AlIn3P2As2 [Cm] (ε_biax = +2% in the (001) plane, all other strains zero) was studied in DFT-PBEsol, where its average nearest-neighbor distance equals 2.516 Å, its shortest In nearest-neighbour distance equals 2.559 Å and its maximum first-shell bond length around indium equals 2.683 Å.
Within SevenNet-l3i5+D3(BJ) (machine-learned potential), indium scandium nitride (InScN2) [P-4m2] ((001) in-plane biaxial strain of +0.5%) is found to have a total energy per atom referenced to zero strain of 0.275 meV per atom and a mean in-plane stress σ_∥ (positive = tensile) of 0.589 GPa.
Fe5Co4Pd [P4/mmm] was studied in DFT-PBEsol, where its ΔH_f equals -0.01 eV atom⁻¹.
Within DFT-PBE, hafnium nickel germanide (Hf4Ni7Ge6) [Im-3m] is found to have a density of 10.46 g/cm³, an average nearest-neighbor distance of 2.543 Å, a unit cell dimension a of 7.913 Å and an average distance from the Ni site to the atoms in its nearest-neighbour shell of 2.468 Å.